Calculated properties

Ti3V2WRh3Ga3 (Imm2) by HISS → calculated band gap Eg 0.0 eV
monoclinic HgBa2O2Br2 (C2/m), uniaxially strained by -1.2% along [001] by DFT-HSE06 → calculated band gap Eg 4.9 eV
monoclinic Al5P2SbAs2 (C2) by rMGGAC → calculated band gap Eg 2.0 eV
Ti2ZrMoN4 (P-6m2) by DFT-HSE06 → calculated band gap Eg 0.0 eV